DFT results

Q: What does r²SCAN give for Mg5Zn (Amm2)?
A: The Zn 3d partial density of states at the Fermi level per eV per Zn atom is 0.005.

Task: estimate the r2SCAN+rVV10 result for Cs3Sn2Br5Cl2 (I4/mmm).
Answer: VBM-referenced center of mass of the occupied Br 4p partial DOS -3.66 eV, occupation n_3p per Cl atom 5.6 and VBM-referenced center of mass of the occupied Cl 3p partial DOS -3.64 eV